Simulation summary

| formula | symmetry | theory | result |
|---|---|---|---|
| monoclinic Na2Ga2As3 | P21/c, monoclinic | DFT (r2SCAN) | formation energy -0.5 eV atom⁻¹ |
| orthorhombic LaGa2Al4 | Cmmm, orthorhombic | DFT (r2SCAN) | atomic volume 19 A^3/atom |
| orthorhombic Rh4CuGa3 | Pmmm, orthorhombic | DFT (r2SCAN) | imaginary dielectric function ε_2 (interband only) at 3 eV 13; imaginary dielectric function ε_2 (interband only) at 5 eV 5.1 |
| hexagonal Ba2Ca12Ga7 | P-6, hexagonal | DFT (r2SCAN) | formation energy -0.3 eV atom⁻¹ |